Calculated properties

PBEsol+D3(BJ) predicts that BaCu3O4 (space group No. 65) has a calculated E_g of 0.00 eV.
DFT-HSE06 gives ZnSiSe3 (space group No. 148) an atomic volume of 23.0 Å³ per atom.
DFT-PBEsol gives arsenopyrite-type RuSbS an atomic volume of 18.1 Å³ per atom.
MACE-MPA-0 (machine-learned potential) predicts that Ca2BiSb2 (space group No. 71) has an atomic volume of 31.1 Å³ per atom.
rSCAN predicts that Ba2AgAu4Sb3 (space group No. 115) has an electronic density of states near the Fermi level (within about 0.2 eV) of 0.277 states/eV per atom.
r2SCAN+rVV10 gives Co3AlNi2 (space group No. 156) a total magnetic moment per atom of 1.05 μ_B/atom.
RS-DDH predicts that SnGeSi2O8 (space group No. 35) has a calculated E_g of 5.51 eV.
DFT-PBEsol gives Sr2Au2ZnSi5 (space group Amm2) an atomic volume of 19.2 Å³ per atom.